DFT (PBEsol) predicts that tetragonal FeCaO2 [P4/mmm, #123] has a magnetic moment of 0.72 μB/atom. DFT-LDA predicts that a sheet of CrSe2 (two layers, parallel, Se over a deeper Se) has a magnetic moment of 0.71 μB/atom. PBE+U predicts that α-FeSO4 has a magnetic moment of 0.67 μB/atom. TPSS gives Co2NiIrAl4 [P4/mmm] (1 + 1 superlattice) (remark: doubtful) a magnetic moment of 0.12 μB/atom. BLYP gives orthorhombic Ni2Pt2Co2FeMn [Pmmm, #47] (2 + 2 superlattice) a magnetic moment of 1.48 μB/atom. DFT (PBEsol) gives hexagonal ScEr [P-6m2, #187] a magnetic moment of 0.94 μB/atom. DFT (PBEsol) predicts that hcp Co has a magnetic moment of 1.55 μB/atom. In experiments on Co (P63/mmc), the saturation moment per atom is 1.7 μB (bulk). RPBE gives trigonal V2Cs2I3Br3 [P-3m1, #164] (2 + 2 superlattice) (remark: not the ground state) a magnetic moment of 0.60 μB/atom.